Computed values

When interstitial Rh in Si (silicon) (charge 0, spin 1/2, about C2v symmetry, nucleus: Si with 4 Si at 2.36 Å, 6.05 Å from the atom with the most spin, mean of 4 alike) is calculated with r²SCAN on HSE06 geometries (remark: sensitive to the k-mesh), the atomic spin population (Voronoi partitioning) is 0.006 electrons.